Simulation summary

At the PBEsol on HSE06 geometries level, an O vacancy with added H (charge +3; 0.6 Å into the amorphous Al2O3 from the interface; nearest its centre are H at 0.0 Å, O at 1.0 Å and O at 1.4 Å) in a stack of a-Al$_2$O$_3$-coated a-SiO$_2$ (remark: atoms' shifts narrowly missed their lab check; one small model of the interface; includes a wider rearrangement of the stack; atoms move off their sites; the passivant doesn't stay bonded at the defect) shows a defect-induced chemical shift of the oxygen 1s binding energy (initial state, one atom, higher-valued of 2 environments at 3.2 Å from the defect centre) of 2.09 eV, a defect-induced Si 2p BE shift in the initial-state approximation (one atom, 3.2 Å from the defect center) of 1.87 eV, a defect-induced O 1s BE shift in the initial-state approximation (one atom, 3.3 Å from the defect center) of 3.50 eV and a defect-induced O 1s BE shift in the initial-state approximation (one atom, 3.4 Å from the defect center) of 2.27 eV.

At the rev-vdW-DF2 level, an adlayer of tmeda on Al-terminated NiAl(100) (1.49 nm² cell, tmeda: tetramethylethylenediamine) (remark: at best metastable in rev-vdW-DF2; a forced packing, past saturation) shows a work function Φ at 3.3 nm⁻² of 1.65 eV and a mean Bader partial charge summed over each adsorbate, at 3.3 adsorbates per square nanometer of -0.20 e.

According to r²SCAN ΔSCF on r²SCAN+rVV10 geometries, a C atom (in C5HF6O2; bonded to O and 2 C; one of 2 alike) of reacted hexafluoroacetylacetone (enol) (split into C5HF6O2 (on In) and H (on O)) on fluorinated bixbyite In$_2$O$_3$(111) at a bridging F coverage of 3.4 nm⁻² (coverage 0.56 per nm²) (remark: not checked against measurements; other products may be lower) has an initial-state part of the C 1s shift (relative to C bonded to O and 2 C in gaseous Hhfac, a mean over 2 such atoms) of 0.08 eV.

At the r2SCAN level, an O atom (bonded to 4 In; 3.49 Å from the defect) at interstitial H (charge +1; as a hydroxyl; nearest metals Zn at 2.5 Å, In at 2.8 Å, In at 2.9 Å, In at 3.0 Å and In at 3.0 Å) in amorphous InGaZnO_x (In/Ga/Zn molar ratio 10/1/1) (remark: not checked against measurements; a learned potential made the glass; the structure isn't a minimum in HSE06; includes a lasting rearrangement of the glass; without the cell's charged background, about 0.2 eV higher per unit of positive charge; with the core hole its sign may differ) shows an initial-state chemical shift of the O 1s binding energy from its mean in the defect-free film of -0.12 eV and an initial-state oxygen 1s core-electron binding energy minus that of the same atom without the defect of 0.09 eV.

At the rev-vdW-DF2 level, the cyclo[CCCH$_2$CH$_2$CCCH$_2$CH$_2$] surface species on iridium (100) shows a nearest surface Ir distance from adsorbate C of 2.12 angstrom and a length of the longest C-C bond within the adsorbed species of 1.60 angstrom.

At the rev-vdW-DF2 level, the band of the bend of OH bonded to two Al and Hf (mixed with the bend of OH bonded to two Al; the lower in wavenumber of 2 such; 2 modes per cell) at the reacting site before the step O-H* + (O)2HfCl2* → (O)3HfCl* + HCl (earlier: HfCl4 binds at O-H and loses Cl as HCl, then the grafted group loses Cl as HCl to another O-H) on hydroxylated α-Al2O3(0001), with 15.3 bridging OH per nm² (1.4 nm² cell) (remark: not checked against measurements) shows an IR intensity per cell with the field normal to the surface of 0.0 km/mol.

According to binary-encounter-Bethe (BEB) theory on G0W0 levels//ωB97X-D3(BJ), gaseous ZrF2Cl (name: chlorodifluorozirconium) (remark: not checked against measurements) has a maximum total electron-impact ionization cross section of 9.96 Å² and an electron energy at the ionization cross section maximum of 84 eV.

According to rev-vdW-DF2, 6-layer WS$_2$ stacked AbA BcB AbA BcB CaC BcB from bottom to top (sites lettered from the bottom, anions in capitals) (remark: not checked against measurements) has a lattice const. (fixed to the 1L value) of 3.170 angstrom, an electrostatic potential of the top vacuum region relative to the bottom one of -61.1 mV and a vertical electric polarisation P_2D (upwards taken as positive) of -0.541 pC/m.

At the RPBE ΔSCF on r²SCAN+rVV10 geometries level, a C atom (in C4H12NSi; bonded to 3 H and N; C-N 1.46 Å) of reacted SiMe2(NMe2)2 (split into C4H12NSi (on Ta) and C2H6N (on Ta)) on bare θ-TaN(0001), ending in Ta (coverage 1.12 per nm²) (remark: not checked against measurements; the surface is metastable, as it has a lower form; other products may be lower) shows a work-function-corrected C 1s BE shift (adsorbate-free surface Φ added) relative to C bonded to 3 H and N in gas-phase Me2Si(NMe2)2 of -0.35 eV.

At the transition-state theory on rev-vdW-DF2//r²SCAN+rVV10 level, the reaction ZnEt* → Zn* + Et* (further dissociation; following ZnEt2 → ZnEt* + Et*; the grafted Zn is bonded to three Cu of the surface) on clean (111) surface of Cu (0.88 nm² cell) (remark: not checked against measurements; other bonds change too) shows a log10 of the rate constant in s⁻¹ at 100 °C of -0.2, a log10 of the rate constant in s⁻¹ at 200 °C of 2.4, a log10 of the rate constant in s⁻¹ at 300 °C of 4.1 and a log10 of the rate constant in s⁻¹ at 400 °C of 5.4.

At the r2SCAN level, a Ga atom (neighbours O at 1.81, 1.84, 1.84 and 1.94 Å; nearest metal Ga at 2.71 Å; 2.72 Å from the defect) at an O vacancy (charge +2; the missing O was bonded to 2 Ga and 1 Zn; nearest metals Zn at 2.2 Å, In at 2.5 Å, Ga at 2.7 Å, Ga at 3.0 Å and Zn at 3.2 Å) in amorphous InGaZnO_x (In/Ga/Zn molar ratio 2/3/1) (remark: such values missed their lab check; a learned potential made the glass) shows a ⁷¹Ga NMR quadrupolar coupling parameter C_Q of 21.2 MHz and an asymmetry parameter η of the electric field gradient tensor of 0.03.

According to r2SCAN, the lithium–beryllium complex ($\mathrm{Li_{i}}$–$\mathrm{Be_{Ga}}$) in AsGa (charge 0) (remark: such values missed their lab check; one k-point can split like atoms by about 0.3 eV) has an initial-state chemical shift of the As 3d binding energy with respect to the defect-free host, averaged over 3 atoms located 2.2 Å from the center of the defect of -0.12 eV, a defect-induced change in the 3d binding energy of one arsenic atom 3.4 Å from the center of the defect (initial-state model, relative to the perfect crystal) of -0.27 eV, an initial-state chemical shift of the As 3d binding energy with respect to the defect-free host, averaged over 3 atoms located 3.7 Å from the center of the defect of 0.10 eV and a defect-induced change in the 3d binding energy of one arsenic atom 5.6 Å from the center of the defect (initial-state model, relative to the perfect crystal) of 0.10 eV.

According to PBEsol, the band of the torsion of OH bonded to Si (one mode per cell) at the reacting site after the step O-HfCl3* + MeNH2 → O-HfCl2(NHMe)* + HCl (earlier: HfCl4 binds at O-H and loses Cl as HCl) on α-cristobalite SiO$_2$(101) surface with 4.9 single silanol groups per nm² (1.6 nm² cell) (remark: such values missed their lab check in r2SCAN+rVV10; another conformer than in r2SCAN+rVV10; the product may have lower forms) has a harmonic frequency of 919 1/cm.

According to r²SCAN on HSE06 geometries, the zinc–bismuth complex ($\mathrm{Zn_{Si}}$–$\mathrm{Bi_{Si}}$) in Si (charge 0, spin 1/2, about Cs symmetry, nucleus: Si with 3 Si at 2.33 to 2.34 Å and 1 Zn at 2.44 Å, with the most spin) (remark: probably depends on the cell's size) has an integrated spin magnetization in the atom's Voronoi volume of 0.188 electrons.

According to r²SCAN+rVV10, the reaction Cl* → Cl(g) (desorption of a radical) at a surface Al atom on otherwise clean AlSb(110) surface (a neighbouring Sb bears nothing, 1.61 nm² cell) (remark: not checked against measurements) has a calculated desorption energy of 3.46 eV.

According to ωB97M-V/SMD//B3LYP-D4, the transition structure of aqueous Ti-O bond scission by water in the TiF$_3$-OTi(OH)$_3$ cluster representing TiO$_2$ (3 further explicit waters, in pure water, hydrolysis; at this point: Ti-O breaks) has a Wiberg bond order between the central Ti and the leaving O of 0.06, a partial charge on the central Ti from IAO population analysis of 1.61 e and an IAO charge on the leaving O of -0.77 e.

According to r2SCAN, InP (F-43m) with Pb on 3.12% of the In sites (6.1×10²⁰ cm⁻³) (periodic array of neutral dopants, at the undoped r2SCAN+rVV10 lattice, no spin-orbit coupling) (remark: not checked against measurements; its carriers are neither clearly free nor bound) has a calculated majority-spin in-gap impurity band centroid above the valence band edge of 1.03 eV, a calculated E$_{bottom}$(in-gap impurity band, majority spin) − E$_V$ of 0.62 eV, a calculated in-gap impurity band (IB) upper edge for majority spin (VBM = 0) of 1.10 eV, an occupied fraction of the impurity-derived majority-spin gap states of 96 %, a proportion of the impurity-induced majority-spin gap states residing on lead of 26 % and a combined contribution of the sites adjacent to the Pb dopant to the spin-majority defect band in the gap of 48 %.

At the harmonic transition-state theory on r²SCAN+rVV10//rev-vdW-DF2 level, H$_2$* dissociation to 2 H* on CoSi$_2$(111) (Si-terminated, 9.9 Cl/nm² precoverage) (1.12 nm² cell) (remark: the same calculation in rev-vdW-DF2 missed its lab check on clean surfaces' barriers; the surface itself rearranges; the layer rearranges into a lower form than its reference; the layer has a lower arrangement that the search missed; the barrier may be too high, as the path starts above the reactants' lowest state; counts from the reactant's rearranged layer; the top may be too high, as its layer is in a higher form than the reactant's; may include a further rebuilding of the surface; DFT didn't follow the whole path) shows a log10 k$_{fwd}$ (s⁻¹) at 200 °C of -6.4, a log10 k$_{fwd}$ (s⁻¹) at 300 °C of -3.4 and a log10 k$_{fwd}$ (s⁻¹) at 400 °C of -1.2.

At the HSE06 level, V_Ga in free-standing monolayer GaTe (remark: a charge is only barely stable; such values missed their lab check) shows a (+/0) defect level above the top of the valence band of 0.12 eV, a (+/0) defect level below the bottom of the conduction band of 2.05 eV and a defect level ε(+1/0) with respect to the vacuum level of -5.61 eV.

According to r²SCAN+rVV10, the reaction Ge-S + HCl → Ge-Cl + H-S of one molecule with one Ge-S bond in GeS$_2$ in non-crystalline form (at one 2.27 Å bond picked as typical, with the attacked Ge bonded to 4 S, and the leaving S to 2 Ge at an angle of 82° to the bond) (remark: this method missed its lab check on reaction energies; a learned potential made the glass) has a reaction Gibbs energy at 25 °C and 1 bar partial pressure of each gas of 0.36 eV, a reaction Gibbs energy at 400 °C and 1 bar partial pressure of each gas of 0.90 eV and a reaction Gibbs energy at 900 °C and 1 bar partial pressure of each gas of 1.59 eV.

At the r2SCAN level, cubic SrTiO3 (Pm-3m) with F on 4.17% of the O sites (2.1×10²¹ cm⁻³) (periodic array of neutral dopants, at the undoped r2SCAN lattice, no spin-orbit coupling) (remark: the same calculation in HSE06 missed its lab check; forms that distort the whole host were lower) shows a calculated change in E$_g$ with doping (host-like valence edge to host-like conduction edge) of 0.209 eV.

At the r²SCAN+rVV10 level, a 6-atom Fe cluster on hydroxylated monoclinic HfO2(-111), with 2.3 terminal OH and 2.3 bridging OH per nm² (remark: this method missed its lab check; reactions weren't searched for, so a lower one may exist) shows an energy of the configuration with broken surface bonds relative to the lowest-energy intact one of -0.53 eV.

According to HSE06 on r²SCAN geometries, an O atom (neighbours In at 2.08 Å (which has 4 O), In at 2.22 Å (6 O), In at 2.35 Å (6 O), In at 2.35 Å (6 O); 3.2 Å from the defect) at an O vacancy holding one H (charge 0; as H on metal; the missing O was bonded to 3 In; nearest metals In at 2.1 Å, In at 2.1 Å, In at 2.2 Å, In at 3.1 Å and Zn at 3.5 Å) in a-InZnO (In:Zn = 5:1) (remark: not checked against measurements; a learned potential made the glass; the structure isn't a minimum in HSE06; it may ionize in a larger cell; this form is never the stable one in HSE06) has a ¹⁷O isotropic hfcc of -42.9 MHz, a principal value of A(¹⁷O) with the smallest magnitude of -30.6 MHz, a principal value of A(¹⁷O) with the second-largest magnitude of -30.7 MHz and a largest-magnitude ¹⁷O A-tensor principal component of -67.5 MHz.

At the LC-ωPBE-D3(BJ)/SMD//B3LYP-D4 level, the HF-mediated splitting of the Ti–O bond in the Ti(OSiH$_3$)$_2$(OH)-OSiH$_3$ cluster model of titanium silicate in aqueous media (3 further explicit waters, etchant at 1 mol/L, a path on which the metal first binds the new group) (remark: this method missed its lab check; the metal has fewer neighbors than in many solids, so may react far more easily than its film; the metal may hold too few waters; ωB97M-V's barriers on metals are below measured ones; forms with a further bridge, which can be much lower, were left out) shows an activation free energy at 25 °C (largest rise from the reactants or any earlier minimum) of 49.6 kJ/mol and a log10 of the Eyring rate constant per bond (s⁻¹) at 25 °C and 1 M etchant of 4.1.